DFT results

1. pristine p(2×2)-reconstructed Si(100) with buckled dimers, surface Si atom (bonded to 3 Si, and to C of the adsorbate; 0.4 Å below the adsorbate-free surface's top heavy atom; one of 2 alike) beside the adsorbed product of the step MgCp2 → Mg(C5H5)* + C5H5*, adsorption density 0.85 nm⁻²: PBEsol ΔSCF on r2SCAN+rVV10 geometries (remark: its lab check passed, but had no case like this; the product may have lower forms) Si 2p3/2 BE (vs. E_vac of the adsorbate-free surface, one-point calibration to experiment) 104.91 eV, ΔBE(Si 2p3/2) vs. the substrate peak 0.57 eV
2. wurtzite GaN (space group #186), Sc_Ga–Vac_Ga pair, charge -1, spin 1, about Cs symmetry, nucleus: Ga with 4 N at 1.85 to 1.98 Å, 3.31 Å from the atom with the most spin, mean of 2 alike: r2SCAN on HSE06 geometries (remark: the isotropic part lacks core polarization; in a test radical the isotropic part was over 25% off the all-electron value) Fermi contact term for ⁶⁹Ga -9.19 MHz, ⁶⁹Ga anisotropic hyperfine parameter b (A∥ = a + 2b) -0.28 MHz
3. bare TiN(100), surface Ti atom (bonded to H and 5 N; level with the adsorbate-free surface's top heavy atom) beside reacted BuPO3H2 (split into C4H10O3P (on Ti) and H (on Ti)), coverage 0.56 per nm²: r2SCAN ΔSCF on r2SCAN+rVV10 geometries (remark: its lab check passed, but had no case like this; its calibration, in a metal, may not carry over; other products may be lower) Ti 2p3/2 binding energy (referenced to the Fermi level, calibrated to one measured line) 454.96 eV
4. 6-layer stack of BN in Ab Ca Ab Bc Ab Bc stacking, sites labeled bottom to top, uppercase for anions and lowercase for cations: DFT (LDA) (remark: not checked against measurements) energy of the valence band top measured from the vacuum level above -5.886 eV, CB edge position vs. top vacuum level -1.833 eV
5. reactant complex (RC) of the protolysis MoOCl3(g) + N2H4(g) → MoO(NH2NH)Cl2(g) + HCl(g), spin multiplicity 2: PBE0-D3(BJ)//ωB97X-D3(BJ) (remark: not checked against measurements) ΔH_298 with respect to the isolated reactants -137.5 kJ mol⁻¹
6. hydroxylated ZnO (wurtzite) (0001), 5.6 bridging OH/nm^2, reaction O-H* + O-InMe2* → (O)2InMe* + CH4 (later ligand exchange; following O-H* + InMe3 → O-InMe2* + CH4; the grafted In is bonded to one O and one OH of the surface), 1.08 nm² simulation cell: r2SCAN+rVV10 (remark: may be largely strain; the polar slab has an unscreened field) formed In-O bond length in the final state (FS) 2.08 Å
7. α-Al2O3 (space group R-3c), Na on Al's site, charge 0, spin 1, about C1 symmetry, nucleus: O with 4 Al at 1.87 to 2.04 Å, 2.17 Å from the atom with the most spin: DFT-HSE06 net p-electron spin within the atom's projector augmented-wave sphere 0.261 electrons
8. m-HfO2(-111) fluorinated to 18.3 F per nm², reaction Hf* + 4 F* + PEt3(g) → Hf vacancy + HfF4(PEt3)(g) at a top Hf atom (originally bonded to 6 F; already out on the surface, 6.3 Å from its lattice site), restructured surface, 1.31 nm² supercell: ωB97M-V//r2SCAN+rVV10 (remark: not checked against measurements; the surface has many rebuilt forms, and lower ones may exist; the surface is metastable, as it has a lower form) overall reaction energy per removed atom 1.58 eV
9. N vacancy near the SiO2/polar-Al0.25Ga0.75N interfaces, 3.2 Å into the Al0.25Ga0.75N from interface 2 (N-face (000-1) Al0.25Ga0.75N against SiO2), site bonded to 2 Al + 2 Ga: DFT-r2SCAN (remark: one site in one model; includes a wider rearrangement of the stack; the same calculation in HSE06 missed its lab check) E(+3/+2) − EV, with EV of Al0.25Ga0.75N 0.67 eV
10. hexagonal La2O3 (space group P-3m1), N on O's site next to Sr on La's site, charge +3, spin 1/2, on the O site with 4 La at a mean 2.39 Å, about C1 symmetry: PBEsol on HSE06 geometries sum of La atomic spin populations 0.04 electrons, sum of N atomic spin populations 0.52 electrons, sum of O atomic spin populations 0.44 electrons, sum of Sr atomic spin populations 0.00 electrons
11. alpha-quartz O2Si, Al_Si–F_O pair, lowest formation energy configuration for each q: DD-r2SCAN (remark: not checked against measurements) algebraically smallest eigenvalue of Pij, the elastic dipole tensor, in the 0 charge state (positive if the crystal expands) 0.5 eV, P2 (q = 0), elastic dipole tensor eigenvalue with P1 ≤ P2 ≤ P3 (positive for expansion) 1.7 eV, maximum eigenvalue of the elastic dipole tensor Pij for q = 0 (positive = expansive) 3.6 eV
12. In-Ga-Zn oxide (amorphous, 2:1:3 metal atomic ratio), O atom (bonded to 2 In and 2 Zn; 2.98 Å from the defect) at an O vacancy holding one H (charge +1; as H on metal; the missing O was bonded to 4 In; nearest metals In at 2.1 Å, In at 2.2 Å, In at 2.4 Å, In at 2.7 Å and Zn at 3.0 Å): DFT-r2SCAN (remark: not checked against measurements; a learned potential made the glass; without the cell's charged background, about 0.2 eV higher per unit of positive charge; with the core hole its sign may differ) initial-state O 1s binding energy relative to the average for oxygen in the defect-free film -0.20 eV, initial-state O 1s core-level binding energy shift relative to the same atom in the defect-free structure 0.05 eV
13. unsaturated bond on a C atom bonded to three Si atoms, close to the interface of SiO2 on the polar faces of 4H-SiC, model 2, 0.8 Å into the 4H-SiC from interface 2, the C face, (000-1), of 4H-SiC against SiO2, total charge 0, reaction: C• + H2 → C-H + H: r2SCAN+rVV10 (remark: one path at one site in one model; the same calculation in HSE06 missed its lab check) ΔEIS vs. DB⁰ + H2(g) 0.82 eV, transition-state energy, ETS, with the bare neutral dangling bond and H2 in the gas phase as the energy zero 0.85 eV, EFS relative to neutral DB + H2(g) 0.63 eV, reaction energy from isolated reactants to isolated products 0.30 eV
14. Ge:Se (Fd-3m, 3.12 at.% substitutional, N_Se = 1.4×10²¹ cm⁻³), neutral dopants on a regular lattice, r2SCAN cell of the dopant-free crystal, SOC off, L valley used for the CBM: DFT-r2SCAN (remark: not checked against measurements; its carriers are neither clearly free nor bound) Γ-valley offset from the conduction band edge in the undoped material -0.062 eV, EΔ − E_CBM (undoped, valley at k = 0.81 kX) 0.346 eV
15. ZB InP, Al diffusing interstitially, path: the lowest for long-range travel, charge +1: DFT-r2SCAN (remark: a rival form or path lies close; this method missed its lab check) lowest eigenvalue of the saddle-point elastic dipole tensor relative to the orientation-averaged ground state (positive for lattice expansion) -5.4 eV, intermediate principal value of the saddle-point elastic dipole tensor relative to the orientation-averaged ground state (positive = expansive) -5.4 eV, highest principal value of the activation elastic dipole tensor (saddle point minus orientation-averaged ground state, positive for expansion) 4.5 eV
16. 4H-CSi, Ga_Si–Mg_Si pair, 4H polytype, charge -1, spin 1, on the hexagonal site of Si and the quasi-cubic site of Si, about C1 symmetry, nucleus: Ga with 4 C at 1.98 to 1.99 Å, part of the defect, 1.98 Å from the atom with the most spin: r2SCAN on HSE06 geometries (remark: the ground state is unsure; the isotropic part lacks core polarization; in a test radical the isotropic part was over 25% off the all-electron value) Fermi contact term for ⁶⁹Ga -48.5 MHz, ⁶⁹Ga anisotropic hyperfine parameter b (A∥ = a + 2b) 2.24 MHz